At the r2SCAN+U level, mercury ferrite (HgFe2O4) [Fd-3m] shows a mass density of 7.31 g/cc and a formation energy with respect to competing phases of 64 meV per atom.
At the r2SCAN+rVV10 level, PtTe4 [P2/m] shows a mass density of 8.34 g/cc, a formation energy with respect to competing phases of 93 meV per atom, an atomization energy per atom of 3.39 eV atom⁻¹ and a N(EF) of 0.49 per eV per atom.